{"formula": "Zn2SiGeSb4", "sg": "I-4", "xc": "PET-MAD-S 1.6 (machine-learned potential)", "incompressibility [GPa]": 52}